Calculated properties

PtSnSe4 (P2/m) by PBE+D3(BJ) (remark: doubtful) → density of states within about 0.2 eV of the Fermi level 0.090 states/eV per atom
MoWN2 (P63/mmc), ε_[0001] = +1.5%, uniaxial by DFT-PBE → density of states within about 0.2 eV of the Fermi level 0.376 states/eV per atom